Calculated properties

regular As–As bond with an extra O near the interface of As-terminated In₀.₅Ga₀.₅As(001) capped by Al₂O₃, 1.2 Å beneath the top (001) surface of In₀.₅Ga₀.₅As, As-terminated, in contact with Al₂O₃, interface 1
functional: TASK
remark: one site in one model; shallow levels aren't counted; the passivant doesn't stay bonded at the defect; the defect moves or rebonds away from this site
stable charge across the gap of In0.5Ga0.5As: -2 e

the aqueous cleavage of the Sn-O bond of Sn(CH3)(OH)2-OSn(OH)2CH3 (a cluster model of a tin-oxo resist) by HF, 3 further explicit waters, etchant at 1 mol/L, an alternative to the lowest path found, a path on which the metal first binds the new group
functional: ωB97M-V/C-PCM//B3LYP-D4
remark: this method missed its lab check; the metal has fewer neighbors than in many solids, so may react far more easily than its film; the metal may hold too few waters; ωB97M-V's barriers on metals are below measured ones; forms with a further bridge, which can be much lower, were left out
Gibbs energy barrier at 25 °C (largest rise from the reactants or any minimum reached first): 34.1 kJ/mol

Ru [Fm3̄m], uniaxial deformation normal to the (110) planes, Poisson effect suppressed
functional: r2SCAN
remark: run without spin, though a magnetic state lies lower at the highest stress; past the first instability in r2SCAN
true tensile stress (at 6% tensile strain): 29.2 GPa
true tensile stress (at 9% tensile strain): 38.6 GPa
true tensile stress (at 12% tensile strain): 45.3 GPa
true tensile stress (at 15% tensile strain): 49.8 GPa
true tensile stress (at 18% tensile strain): 52.5 GPa
true tensile stress (at 21% tensile strain): 53.7 GPa

monoclinic ZrO₂ [P2₁/c], tin dopant on a zirconium site, total spin moment of 0 μB in the 0 charge state and 1 μB in the -1 charge state
functional: HISS
remark: one charge is never the lowest (negative U); such values missed their lab check
relaxation energy (charge 0, from the geometry of charge -1): 1.52 eV
Huang Rhys factor (charge 0, from the geometry of charge -1): 27
effective phonon energy (charge 0, along the 0/-1 configuration coordinate): 53 meV
effective phonon energy (charge -1, along the 0/-1 configuration coordinate): 41 meV